{"formula": "α-cristobalite SiO2(101) surface with 4.9 single silanol groups/nm²", "case": "reaction O-H* + Ti(C5Me5)(OMe)3 → O-Ti(C5Me5)(OMe)2* + MeOH (first ligand exchange), calculated in a cell of 1.63 square nanometers", "xc": "transition-state theory on HSE06-D3(BJ)//r²SCAN+rVV10", "remark": "r2SCAN+rVV10 missed its lab check on barriers", "log10 surface reaction rate constant (s⁻¹, from the adsorbed state, 100 °C)": 8.7, "log10 surface reaction rate constant (s⁻¹, from the adsorbed state, 200 °C)": 9.6, "log10 surface reaction rate constant (s⁻¹, from the adsorbed state, 300 °C)": 10.1, "log10 surface reaction rate constant (s⁻¹, from the adsorbed state, 400 °C)": 10.5}